DFT results

compound  space group  system  method  remark  result
MoP2  Pa-3  -  WC  doubtful: it includes the strain energy of another functional's geometry  total-energy difference E − E_Cmc21 891.8 meV/atom
La2CCl2  No. 164  -  rVV10  -  average electron effective mass 0.54 m0
intermetallic Mn5Au  No. 189  -  HSE06  -  computed energy gap 0.00 eV
molybdenum cobalt boride (MoCo3B2)  No. 191  -  HSE12s  -  density of states within about 0.2 eV of the Fermi energy 0.289 states/eV per atom
gold cadmium antimonide (Au6CdSb)  No. 25  -  r2SCAN  -  compression modulus 117 GPa
CrB-type molybdenum monoboride  -  uniaxially strained by +0.8% along [010]  HSE06  -  strain energy per atom 0.845 meV/atom; stress along the uniaxial loading direction (positive for tension) 3.655 GPa
barium gallium aluminum germanide (Ba2Ga3Al4Ge)  No. 115  -  PET-MAD-S 1.6 (machine-learned potential)  -  compression modulus 52 GPa
indium silver cobalt antimonide (In3Ag2Co2Sb3)  No. 156  uniaxially strained by -2.4% along [1-100]  r2SCAN  -  unit-cell parameter a 4.133 Å; unit cell dimension c 14.10 Å; mass density 8.176 g cm⁻³; mean nearest-neighbor separation 2.659 Å; shortest center-to-vertex distance in the In coordination polyhedron 2.617 Å; maximum distance from In to its first-shell neighbors 3.164 Å
MgZn6Se5Te2  No. 160  biaxial ε_∥ = -1.6%, (0001) plane  r2SCAN  -  reciprocal of the direction-averaged inverse hole effective mass 0.382 m0; strain energy per atom 4.864 meV/atom; mean in-plane normal stress in the tension-positive convention -1.934 GPa
intermetallic Cr3Sn  No. 223  with the lattice vectors of Cr3Al  HSE06  -  density of states within about 0.2 eV of the Fermi energy 0.494 states/eV per atom; largest on-site spin moment 0.000 μ_B
Cs2Rb2KCuSb2  No. 166  -  MACE-MPA-0 (machine-learned potential)  -  softest optical mode frequency at q = 0 (negative if unstable) 26.48 cm^-1
intermetallic MnGaAl2  No. 139  -  MACE-MPA-0 (machine-learned potential)  -  compression modulus 92 GPa